First-principles data

C7H7ClN2O in P-1, triclinic; vdW-DF3-opt2; atomic volume 9.7 Å3/atom
PdAgZnTl in F-43m; r2SCAN+SOC; atomic volume 17.3 Å3/atom
MoFeIrGe in F-43m, cubic; rev-vdW-DF2 (remark: not the ground state); atomic volume 13.8 Å3/atom
FePt2Ni in P4/mmm, tetragonal, +0.75% biaxial strain in the (001) plane; rMS-RPBEl; atomic volume 13.4 Å3/atom